DFT results

Q: What does SG4 give for Cl at the C position (Cl_C) in trigonal Ti2W4CN5 (P3m1) (1 in 4) (remark: doubtful: it includes the strain energy of another functional's geometry)?
A: The substitution energy is 1.9 eV.

Q: What does r2SCAN give for Zn at the Ag position (Zn_Ag) in tetragonal HfZrAg (P4/nmm) (1 in 8)?
A: The substitution energy is -0.2 eV.

Task: estimate the MACE-MPA-0 (machine-learned potential) result for Mn at the Rh position (Mn_Rh) in tetragonal V3RhAu (I4mm) (1 in 5).
Answer: substitution energy 0.6 eV

Q: What does r2SCAN give for Cu substituting for Hg in Hg3AsS4Br (P63mc) (1 in 12)?
A: The substitution energy is 0.6 eV.

Q: What does r2SCAN+D3(BJ)-ATM give for C at the N position (C_N) in tetragonal In4NAs3 (P-4m2) (1 in 4)?
A: The substitution energy is 2.2 eV.

Task: estimate the PBEsol result for I substituting for Te in SbGaS2Te (Cc) (1 in 6).
Answer: substitution energy 0.1 eV

Q: What does LDA give for Mn at the Ag position (Mn_Ag) (site 1 of 3) in orthorhombic Ag2SnSe3 (Fdd2) (1 in 8) (remark: doubtful: it includes the strain energy of another functional's geometry)?
A: The substitution energy is 0.1 eV.

Task: estimate the PBEsol result for Zn substituting for Sn (next to 6 In and 6 Sn) in In7Sn5 (Pmm2) (1 in 15).
Answer: substitution energy 0.4 eV

Q: What does HSE06 give for Ga at the Hg position (Ga_Hg) (site 2 of 2) in trigonal Cd4Hg2Se5Te (P3m1) (1 in 6) (remark: doubtful: it includes the strain energy of another functional's geometry)?
A: The substitution energy is -0.2 eV.

Q: What does MACE-MPA-0 (machine-learned potential) give for Zn at the Ga position (Zn_Ga) in tetragonal AuCu2GaTe4 (I-42m) (1 in 4)?
A: The substitution energy is 0.4 eV.

Task: estimate the PET-OMAD-S+D3(BJ) (machine-learned potential) result for I at the Te position (I_Te) (site 1 of 2) in orthorhombic ordered HgS0.4Te0.6 (F222) (1 in 9).
Answer: substitution energy -0.7 eV

Q: What does PET-OMAD-S (machine-learned potential) give for Li at the Ga position (Li_Ga) in tetragonal YAu2Ga2 (I4/mmm) (1 in 10)?
A: The substitution energy is -0.2 eV.